wurtzite GaN [P63mc], F on N's site next to P on N's site, charge +1, spin 1/2, about C1 symmetry, nucleus: N with 4 Ga at 1.92 to 1.96 Å, 3.43 Å from the atom with the most spin, mean of 2 alike by DD-PBE0 on HSE06 geometries (remark: this charge is never the stable one) -> a_iso(¹⁴N) 18.7 MHz, nitrogen-14 anisotropic hyperfine parameter (A∥ − a)/2 2.84 MHz, spin density integrated over the atom's Voronoi cell 0.061 electrons
orthorhombic nickel monosilicide [Pnma, orthorhombic], I(i), non-ground-state site, I on an Si site plus one Si antisite on the Ni sublattice, CN 5 Ni / 4 Si, host Ni displaced, d = 0.26 Å to nearest ideal Si site by DFT-r2SCAN -> I LVM energy (lowest of 3 modes, fixed host) 20 meV, second-lowest of the three local vibrational mode energies of I (host atoms fixed) 20 meV, energy of the highest of the three local vibrational modes of I in a frozen host lattice 22 meV
amorphous Si3N4 with surface densities of 4.3 F per nm² and 4.3 NH per nm², Cl atom (bonded to Al; accepting an H bond from N) of intact adsorbed AlMe2Cl, coverage = 0.86/nm2 by HSE06 ΔSCF on r²SCAN+rVV10 geometries (remark: not checked against measurements; one small patch, and a learned potential made the glass; the surface is metastable, as it has a lower form) -> EB(Cl 2p3/2) minus EB of Cl bonded to Al in gaseous AlMe2Cl -2.08 eV
monoclinic zirconia, H(i)–Y(Zr) center, most stable geometry for each charge state by DFT-HSE06 (remark: not checked against measurements) -> lowest principal elastic dipole moment at charge 0 (positive sign: defect expands the lattice) 5.1 eV, intermediate eigenvalue of the elastic dipole tensor in charge state 0 (positive for lattice expansion) 9.0 eV, largest principal value of the elastic dipole tensor in charge state 0 (positive for lattice expansion) 14.0 eV
monoclinic IGZO [P2/m, monoclinic], V(In)–N(O) center, Ga and Zn ordered in rows, charge -1, spin 1/2, on the In site with 6 O at a mean 2.19 Å and the O site with 1 Ga and 3 In at a mean 2.15 Å, about C1 symmetry, nucleus: N with 1 O at 1.35 Å, 1 Ga at 2.00 Å and 1 In at 2.23 Å, part of the defect and with the most spin by r²SCAN on HSE06 geometries (remark: this charge is never the stable one; the sign means little, as η is near 1) -> quadrupolar coupling constant CQ for nitrogen-14 -4.73 MHz
reaction Ru(EtCp)2* + O* → Ru(EtCp)* + cyclo[C(CH2CH3)(O)CHCHCHCH]* on Ru(0001) precovered with 7.5 O per nm², slab area 1.59 × 10⁻¹⁴ cm² per cell by rev-vdW-DF2 (remark: this method missed its lab check on clean surfaces' barriers; the path may rise further; only an estimate, as no saddle converged) -> Ea relative to separately adsorbed reactants 1.45 eV
cubic yttrium oxide [Ia-3, cubic], N(O)–N(O) center, charge -1, spin 1/2, about C2 symmetry, nucleus: Y with 1 N at 2.29 Å and 5 O at 2.29 to 2.34 Å, 2.29 Å from the atom with the most spin, mean of 2 alike by r²SCAN on HSE06 geometries (remark: this charge is never the stable one; the isotropic part lacks core polarization) -> isotropic hyperfine constant a of yttrium-89 2.68 MHz, ⁸⁹Y uniaxial hyperfine constant (A∥ − a_iso)/2 -0.29 MHz
unsupported 6-cation-layer (001) slab cleaved from ferroelectric o-ZrO2 (Pca21), polar axis along c, 1×2 cell of 53 Å² with 2 Dy on Zr sites in the middle layers, 1 O vacancy, and 2 each of OH⁻ added on the positive face and H⁺ on the negative face by r²SCAN on r²SCAN+rVV10 geometries (remark: not checked against measurements; the doped film is only metastable; includes a rearrangement of a face) -> energy of solution per Dy ion, bixbyite Dy2O3 taken up, monoclinic ZrO2 given off -0.103 eV per Dy